[r2SCAN+rVV10] Zn3Ga2Te4 (Pmm2): compression modulus = 49 GPa
[DFT (r2SCAN)] CsK3ZnO3 (Cc): compression modulus = 33 GPa
[DFT (r2SCAN)] CsSc2TaO6 (R-3): compression modulus = 58 GPa
[DFT (r2SCAN)] TlCu3S2 (C2/m): compression modulus = 50 GPa
[DFT-PBEsol] Ti2Zn3Al3 (Pmmm): compression modulus = 115 GPa
[DFT (r2SCAN)] Sc3AlB (Pm-3m): compression modulus = 83 GPa
[DFT (r2SCAN)] Zr5Al3 (I4/mcm): compression modulus = 107 GPa
[DFT (r2SCAN)] La4BiO4I (C2/m): compression modulus = 64 GPa
[DFT-PBEsol] Zn2SiO4-I: compression modulus = 133 GPa
[DFT (r2SCAN)] zinc-blende GeC (F-43m): compression modulus = 190 GPa
[r2SCAN+rVV10] MgBe2S3 (Cc): compression modulus = 83 GPa
[DFT (r2SCAN)] GeNb9O9Cl20F (Cm): compression modulus = 21 GPa
[DFT (r2SCAN)] La4InO3 (P63/mmc): compression modulus = 91 GPa
[r2SCAN+rVV10] Po3Se4 (P3121): compression modulus = 32 GPa
[r2SCAN+U] LiMoO2 (C2/m): compression modulus = 103 GPa
[DFT (r2SCAN)] Sc2TaB6 (P6/mmm): compression modulus = 237 GPa
[DFT (r2SCAN)] W5Be2Si (I4/mcm): compression modulus = 286 GPa
[DFT (r2SCAN)] Hf7ZrO16 (P1): compression modulus = 220 GPa
[DFT (r2SCAN)] BaS3 (P-421m): compression modulus = 38 GPa
[r2SCAN+U+rVV10] CrMoF6 (R-3): compression modulus = 44 GPa
[r2SCAN+D4] LiSe (P63/mmc): compression modulus = 40 GPa
[DFT (r2SCAN)] K2TaSbO6 (R3): compression modulus = 79 GPa
[r2SCAN+rVV10] U8VMo2Tc (Pmmm): compression modulus = 196 GPa
[r2SCAN+rVV10] Ca2RuC18H18Br6 (P-3): compression modulus = 45 GPa